DFT results

The reaction N-H* + AlMeCl2 → N-AlCl2* + CH4 (first ligand exchange) on (0001) face of β-Si$_{3}$N$_{4}$ bearing 6.0 NH$_{2}$ and 6.0 NH per 100 Å² (computational cell spanning 1.50 nm^2) was studied in HSE06-D3(BJ)//r2SCAN+rVV10 (remark: r2SCAN+rVV10 missed its lab check on barriers), where its activation energy E$_{a}$ measured from the adsorbed state equals 1.67 eV, its transition state energy E$_{TS}$ referenced to the non-interacting reactants equals -0.54 eV and its E$_{a}$,rev (from adsorbed products) equals 1.04 eV.